DFT results

Task: estimate the ωB97M-V without VV10//ωB97X-D3(BJ) result for gaseous Si(NEt2)2 (name: bis(diethylamido)silicon).
Answer: μ_tot 1.91 D

Q: What does HSE06 on r²SCAN geometries give for an O atom (bonded to 2 In and 1 Ga; 3.28 Å from the defect) at an O vacancy (charge 0; the missing O was bonded to 4 In; nearest metals In at 1.8 Å, In at 2.2 Å, In at 2.3 Å, In at 2.4 Å and Ga at 3.6 Å) in amorphous InGaO_x (In/Ga = 3/1) (remark: such values missed their lab check; a learned potential made the glass)?
A: The oxygen-17 quadrupolar coupling C_Q is 4.68 MHz.